DFT results

At the r2SCAN level, Ga₄AuCu₃Sr₂ (P4̄m2) shows an average volume per atom of 19 Å³ per atom.
At the r2SCAN level, Ga₂In (I4/mmm) shows a width of the hyperbolic region of 0.00 eV and an avg. Im ε_inter for λ from 800 to 2500 nm of 53.
At the r²SCAN+rVV10 level, LaSn3S6 (P21/m) shows a S 3p orbital occupancy per atom of 4.6 and an EF-referenced center of mass of the occupied S 3p partial DOS of -3.39 eV.
At the r2SCAN level, FeNiAl2 (P4/mmm) shows a DOS at EF of 0.51 per eV per atom.
At the r2SCAN level, In₂ScLa (P4/mmm) shows a B of 57.0 GPa.
According to r2SCAN, GaLa₂Ge₆ (C2/m) has a La 5d projected DOS at the Fermi level (states/eV per La atom) of 0.38, a La 4f projected DOS at the Fermi level (states/eV per La atom) of 0.084, a Ga 4s projected DOS at the Fermi level (states/eV per Ga atom) of 0.083, a Ga 4p projected DOS at the Fermi level (states/eV per Ga atom) of 0.090, a Ge 4s projected DOS at the Fermi level (states/eV per Ge atom) of 0.050 and a Ge 4p projected DOS at the Fermi level (states/eV per Ge atom) of 0.16.
According to r2SCAN, In₄Au₃RhBa₂ (P4̄m2) has a DOS at EF of 0.54 per eV per atom.
At the r²SCAN+rVV10 level, HgTl₂SiS₄ (I4̄2m) shows an energy separation between the two highest valence bands of 0.42 eV.
At the r2SCAN level, Nb₂GaC (niobium gallium carbide) (R3m) shows a reflectivity (450 nm) of 47 %, a reflectivity (550 nm) of 50 %, a reflectivity (633 nm) of 50 % and a reflectivity (650 nm) of 50 %.
At the r2SCAN level, GaIn₂Pd₄La (R3̄m) shows a ⟨q_Bader⟩(La) of 1.60 e, a ⟨q_Bader⟩(Pd) of -0.76 e, a ⟨q_Bader⟩(In) of 0.45 e and a ⟨q_Bader⟩(Ga) of 0.53 e.
According to r2SCAN, PtTl₂K₂O₆ (C2/m) has a Pugh ratio (K/G) of 2.16, a P-wave velocity VP of 3.98 km/s, a sound velocity vT (shear mode) of 2.13 km/s, a Debye velocity of 2.38 km/s, a ΘD of 280 K and a minimum lattice thermal conductivity of 0.72 W/m-K.
According to r2SCAN, ordered Cr₂In₀.₅Al₀.₅C (P6̄m2) has a Drude plasma energy ħΩ_p of 2.25 eV, an rms band velocity at the Fermi level of 2.37 ×10⁵ m/s, a ρ0λ product of 26.7 ×10⁻¹⁶ Ω m², a min. plasma freq. of 0.98 eV, a maximum plasma frequency of 2.67 eV and a ρλ product along the best axis of 19.4 ×10⁻¹⁶ Ω m².
At the r²SCAN+rVV10 level, HgAsP (R3m) shows a calculated direct-gap volume deformation potential aV of 1.80 eV and a B of 24.3 GPa.
According to r2SCAN, VZnAgO₄ (I4̄) has an effective mass of electrons in the (001) plane of 2.1 m_0 and a c-axis electron effective mass of 1.1 m_0.
According to r2SCAN, Gd₂O₂Se (gadolinium oxyselenide) (P3̄m1) has a bulk modulus K of 113 GPa.
According to r²SCAN+rVV10, C₄H₅ON₂Br (P1̄) has an EFG tensor eigenvalue Vzz for O of 17.4 ×10²¹ V/m², an asymmetry parameter of the electric field gradient at O of 0.50, an unsigned quadrupole coupling constant (QCC) of O of 10.8 MHz, a position of the highest-frequency peak in the oxygen NQR spectrum of 3.10 MHz, an EFG tensor eigenvalue Vzz for Br of 79.0 ×10²¹ V/m² and an asymmetry parameter of the electric field gradient at Br of 0.02.